DFT results

When La3Ni2In3 (P-62m, hexagonal) is calculated with r2SCAN, the ΔHf is -0.48 eV per atom.
We ran r²SCAN+rVV10 on KCu2Cl3 (Immm) and found that its ΔHf is -1.12 eV per atom.
We ran r²SCAN+U on hexagonal La2O3 (P-3m1) and found that its ΔHf is -3.77 eV per atom. In experiments on it, the formation enthalpy is -1793 kJ/mol, or -3.717 eV/atom (trigonal).
When ScNi5 (P6/mmm) is calculated with r2SCAN, the ΔHf is -0.26 eV per atom.
We ran r2SCAN on Ba5IrAu2 (C2/c) and found that its ΔHf is -0.49 eV per atom.
We ran r2SCAN on ordered Ba0.75Sr0.25O (Pm-3m, cubic) and found that its ΔHf is -2.78 eV per atom.
When rock-salt ZrB is calculated with r2SCAN, the ΔHf is -0.44 eV per atom.
We ran r2SCAN on Ba3GaO5 (I4/mcm, tetragonal) and found that its ΔHf is -2.52 eV per atom.
We ran r2SCAN on SrCaMgP2 (P3m1, trigonal) and found that its ΔHf is -1.22 eV per atom.
We ran r2SCAN on Cs2P3 (Fmmm, orthorhombic) and found that its ΔHf is -0.61 eV per atom.
When ordered TiGe0.125Si0.875 (P-1, triclinic) is calculated with r2SCAN, the ΔHf is -0.77 eV per atom.
We ran LAK on Cs2SiP2 (Ibam, orthorhombic) and found that its ΔHf is -0.62 eV per atom.
When Zr4AsTe5 (C2/m, monoclinic) is calculated with r²SCAN+rVV10, the ΔHf is -1.07 eV per atom.
When Ta3W13 (Amm2, orthorhombic) is calculated with r2SCAN, the ΔHf is -0.07 eV per atom.
When RbYMnWO6 (P21, monoclinic) is calculated with r2SCAN, the ΔHf is -2.67 eV per atom.
When Sr2BeN2 (I4/mmm, tetragonal) is calculated with r2SCAN, the ΔHf is -0.98 eV per atom.
We ran r²SCAN+rVV10 on CCl2F2 (Fdd2, orthorhombic) and found that its ΔHf is -1.15 eV per atom.
We ran r2SCAN on InAsSe (Pnma, orthorhombic) and found that its ΔHf is -0.43 eV per atom.
When Sc2Fe3Ga4 (Cmc21) (no spin) is calculated with r2SCAN, the ΔHf is -0.13 eV per atom.
We ran r2SCAN on Be3Al2Si6O18 (P6/mcc, hexagonal) and found that its ΔHf is -3.08 eV per atom. Experimentally, Be3Al2Si6O18 (P6/mcc) has a formation enthalpy of -9007 kJ/mol (beryl, 298 K).
When CaP2 (Pna21, orthorhombic) is calculated with r2SCAN, the ΔHf is -0.79 eV per atom.
When Mn2Ti3O8 (R-3m) is calculated with HSE06, the ΔHf is -2.75 eV per atom.
When Lu2BeSi (P21/m, monoclinic) is calculated with r2SCAN, the ΔHf is -0.51 eV per atom.
When CuSbSe (Pnma) is calculated with optB86b-vdW, the ΔHf is -0.09 eV per atom.